Calculated properties

| Formula | Symmetry | Case | Functional | Result |
|---|---|---|---|---|
| AgAs2BiSe6 | - | 2D form | PBEsol | mean distance to the closest neighbouring atom 2.441 angstrom; vertical distance between the top and bottom atoms 3.584 angstrom; lattice parameter along the a axis 6.652 angstrom; mean bond length between the As site and its 4 nearest neighbours 2.391 angstrom |
| CsInI3 | R-3 | +1.5% biaxial strain in the (0001) plane, other dimensions held | PBEsol | mean distance to the closest neighbouring atom 3.239 angstrom; distance from cesium to the closest atom in its first coordination shell 4.116 angstrom; largest Cs–ligand distance in the first coordination shell 4.535 angstrom |
| YbB12 | Fm-3m | cell parameters taken from PuB12 | PBEsol | mean distance to the closest neighbouring atom 1.784 angstrom; mean bond length between the Yb site and its 24 nearest neighbours 2.757 angstrom |
| K4CdCl6 | R-3c | +3% biaxial strain in the (0001) plane, other dimensions held | HSE06 | mean distance to the closest neighbouring atom 2.884 angstrom; distance from cadmium to the closest atom in its first coordination shell 2.670 angstrom; largest Cd–ligand distance in the first coordination shell 2.670 angstrom |